DFT results

an unsupported 8-cation-layer (011) slab cleaved from ferroelectric o-HfO₂ (Pca21) (4 adsorbed H₂O per face in a 37 Å² cell, negative face given 1 H⁺ taken from the positive face, polar direction c) was studied in PBEsol on r2SCAN+rVV10 geometries (remark: not checked against measurements; the bare film is only metastable), where its H₂O adsorption energy per cell relative to the bare film (negative = favorable) equals -10.871 eV. Within PBEsol on r2SCAN+rVV10 geometries, a free-standing (010) film of 6 cation layers cut from polar orthorhombic (Pca21) ZrO2 (polar axis c, with 2 × (O added as a peroxide) on each face per 27 Å² cell) (remark: not checked against measurements; the bare film is only metastable) is found to have an energy of the peroxide-bearing film minus that of the bare film and the O₂ consumed, per added O of 0.036 eV.